Computed values

compound	system	theory	remark	P.E. w.r.t. the resting slab and a non-interacting projectile [eV]
rearranged configuration of F- and NH-bearing amorphous Si3N4	one impact of a neutral 25 eV He atom, incident along the normal, on a line that passes 1.77 Å from H 0.7 Å above the top and 1.30 Å from N at the top, slab at 0 K, at the moment of the greatest force on the projectile	r2SCAN+rVV10 on r2SCAN geometries	not checked against measurements; one trajectory, not a mean; a learned potential made the glass	13.83